Calculated properties

InGaZnO4 quenched into the amorphous state at 270 K ps⁻¹, O atom (bonded to 2 In and 2 Zn at 1.96 to 2.24 Å), no defects, quench #4; r2SCAN with semicore states (remark: such values missed their lab check; a learned potential made the glass); C_Q(¹⁷O): 2.19 MHz